low-density amorphous InGaZnO4 (5.53 g/cm³), O atom (bonded to 2 In and 1 Zn; 3.95 Å from the defect) at an O vacancy holding two H (charge +2; as one H on metal and a hydroxyl; the missing O was bonded to 2 In and 1 Zn; nearest metals In at 2.1 Å, In at 2.1 Å, Zn at 2.6 Å, Zn at 3.6 Å and Zn at 3.6 Å); LAK on r2SCAN geometries (remark: such values missed their lab check; a learned potential made the glass); electric quadrupole coupling constant C_Q of the O-17 nucleus 4.65 MHz
amorphous oxide with a metal composition of In:Ga:Zn = 1:1:2, O atom (bonded to 1 In, 1 Ga and 1 Zn at 1.89 to 2.06 Å), defect-free, quenched sample 6; LAK on r2SCAN geometries (remark: such values missed their lab check; a learned potential made the glass); electric quadrupole coupling constant C_Q of the O-17 nucleus 3.39 MHz
amorphous oxide with a metal composition of In:Ga:Zn = 1:4:1, O atom (bonded to 3 Ga at 1.85 to 1.97 Å), defect-free, quenched sample 2; LAK on r2SCAN geometries (remark: such values missed their lab check; a learned potential made the glass); electric quadrupole coupling constant C_Q of the O-17 nucleus 5.18 MHz
amorphous indium-zinc oxide (1:3 In:Zn), O atom (bonded to 1 In and 2 Zn; 3.35 Å from the defect) at an O vacancy (charge 0; the missing O was bonded to 1 In and 3 Zn; nearest metals Zn at 1.7 Å, In at 1.9 Å, Zn at 1.9 Å, Zn at 2.2 Å and Zn at 3.0 Å); HSE06 on r2SCAN geometries (remark: such values missed their lab check; a learned potential made the glass; it may ionize in a larger cell); electric quadrupole coupling constant C_Q of the O-17 nucleus 5.40 MHz
amorphous indium-gallium oxide (1:5 In:Ga), O atom (bonded to 2 Ga; to 3 Ga without the defect; 3.50 Å from the defect) at interstitial H (charge +1; as a hydroxyl; nearest metals Ga at 2.3 Å, Ga at 2.4 Å, Ga at 2.5 Å, Ga at 2.8 Å and Ga at 3.4 Å); HSE06 on r2SCAN geometries (remark: such values missed their lab check; a learned potential made the glass; includes a lasting rearrangement of the glass; the sign means little, as η is near 1); electric quadrupole coupling constant C_Q of the O-17 nucleus 4.79 MHz